[PBEsol] La2AgZn3Ga4 (P-4m2, no. 115), neutral zinc monovacancy (V_Zn) (4-fold site), 30-atom simulation cell, with respect to the elemental phases: defect formation enthalpy ΔHf = 1.75 eV
[r2SCAN] ScHfPt4Si2 (Amm2, no. 38), neutral hafnium monovacancy (V_Hf), 32-atom simulation cell, with respect to the elemental phases: defect formation enthalpy ΔHf = 3.38 eV
[PBEsol] Ti4Nb4Zn (I4/mmm, no. 139), neutral antisite niobium on the titanium sublattice (Nb_Ti), 27-atom simulation cell, with respect to the elemental phases: defect formation enthalpy ΔHf = 0.00 eV
[r2SCAN+D3(BJ)] Nb2MoSe6 (P-1, no. 2), neutral antisite niobium on the molybdenum sublattice (Nb_Mo), 36-atom simulation cell, with respect to the elemental phases: defect formation enthalpy ΔHf = -1.01 eV
[r2SCAN+D3(BJ)] Ti2Mo2SSe7 (P3m1), neutral Ti vacancy (site 1 of 2), 36-atom cell, from the pure elements (remark: doubtful: the cells may differ in a second way, such as a distortion that only some of them made, so their differences needn't come from the stated change): defect formation enthalpy ΔHf = 4.95 eV
[HSE06] Au3Ag7Zn (P3, no. 143), neutral antisite zinc on the silver sublattice (Zn_Ag) (next to 9 Ag and 3 Au), 33-atom simulation cell, with respect to the elemental phases (remark: doubtful: it includes the strain energy of another functional's geometry): defect formation enthalpy ΔHf = -0.31 eV
[r2SCAN+D4+SOC] In3Ga3P2As4 (P1, no. 1), neutral antisite indium on the arsenic sublattice (In_As) (site 1 of 4), 24-atom simulation cell, with respect to the elemental phases (remark: doubtful: it includes the strain energy of another functional's geometry): defect formation enthalpy ΔHf = 1.99 eV
[PET-OMAD-S (machine-learned potential)] CaIr2Zn4 (I4/mmm), neutral Ir vacancy, 28-atom cell, from the pure elements: defect formation enthalpy ΔHf = 1.53 eV
[r2SCAN+rVV10] Sr3Zn2Al7 (C2/m, no. 12), neutral aluminum monovacancy (V_Al) (7-fold site), 36-atom simulation cell, with respect to the elemental phases (remark: doubtful: it includes the strain energy of another functional's geometry): defect formation enthalpy ΔHf = 1.38 eV
[BLYP] SrMgAl3 (I-4m2, no. 119), neutral native aluminum interstitial (Al_i), 45-atom simulation cell, with respect to the elemental phases (remark: doubtful: it includes the strain energy of another functional's geometry): defect formation enthalpy ΔHf = 2.25 eV
[PET-MAD-S 1.6 (machine-learned potential)] PdRh2S4 (I41/amd, no. 141), neutral antisite rhodium on the sulfur sublattice (Rh_S), 28-atom simulation cell, with respect to the elemental phases: defect formation enthalpy ΔHf = 3.32 eV
[r2SCAN] UWB4 (Cmmm, no. 65), neutral tungsten monovacancy (V_W), 24-atom simulation cell, with respect to the elemental phases (remark: doubtful: it includes the strain energy of another functional's geometry): defect formation enthalpy ΔHf = 2.18 eV
[PBEsol] Zr3TiMo2N6 (P-1, no. 2), neutral antisite molybdenum on the zirconium sublattice (Mo_Zr) (site 2 of 2), 36-atom simulation cell, with respect to the elemental phases: defect formation enthalpy ΔHf = 2.09 eV
[r2SCAN+SOC] Ca2Pd6As3 (P31m, no. 157), neutral antisite arsenic on the palladium sublattice (As_Pd) (10-fold site), 33-atom simulation cell, with respect to the elemental phases (remark: doubtful: it includes the strain energy of another functional's geometry): defect formation enthalpy ΔHf = 0.63 eV
[PBEsol] antarcticite (CaH12O6Cl2), neutral oxygen monovacancy (V_O) (4-fold site), 42-atom simulation cell, with respect to the elemental phases: defect formation enthalpy ΔHf = 3.49 eV
[HSE06] In2AlAs3 (P63mc), neutral As-on-In antisite (site 2 of 2), 36-atom cell, from the pure elements (remark: doubtful: it includes the strain energy of another functional's geometry): defect formation enthalpy ΔHf = 2.01 eV
[HSE06+D3(BJ)] vanadium(III) chloride (P-31m, no. 162), neutral copper interstitial (Cu_i), V-rich environment, 24 atoms per supercell (remark: doubtful: it includes the strain energy of another functional's geometry): defect formation enthalpy ΔHf = 0.73 eV
[LDA] Sr2Pt4NiSi3 (P-4m2, no. 115), neutral silicon monovacancy (V_Si) (5-fold site), 30-atom simulation cell, with respect to the elemental phases (remark: doubtful: it includes the strain energy of another functional's geometry): defect formation enthalpy ΔHf = 2.29 eV
[PET-OMat-S (machine-learned potential)] Ge10Si5C (P1), neutral Ge vacancy (site 10 of 10), 32-atom cell, from the pure elements: defect formation enthalpy ΔHf = 2.18 eV
[PET-OMat-S (machine-learned potential)] Y5SnSi2 (I4/mcm, no. 140), neutral tin monovacancy (V_Sn), 32-atom simulation cell, with respect to the elemental phases: defect formation enthalpy ΔHf = 3.44 eV
[r2SCAN+D3(BJ)] PtSeTe (P3m1, no. 156), neutral antisite tellurium on the platinum sublattice (Te_Pt) (site 5 of 5), 45-atom simulation cell, with respect to the elemental phases: defect formation enthalpy ΔHf = 1.77 eV
[PBEsol] Y3ZrO (Pm-3m, no. 221), neutral zirconium monovacancy (V_Zr), 40-atom simulation cell, with respect to the elemental phases: defect formation enthalpy ΔHf = 0.94 eV
[revTPSS] TiIrSi (Pnma, no. 62), neutral antisite titanium on the iridium sublattice (Ti_Ir), 24-atom simulation cell, with respect to the elemental phases (remark: doubtful: it includes the strain energy of another functional's geometry): defect formation enthalpy ΔHf = 1.43 eV
[HSE06] Ta3Nb2C2N3 (P3m1, no. 156), neutral nitrogen monovacancy (V_N) (next to 6 Ta), 40-atom simulation cell, with respect to the elemental phases (remark: doubtful: it includes the strain energy of another functional's geometry): defect formation enthalpy ΔHf = 3.47 eV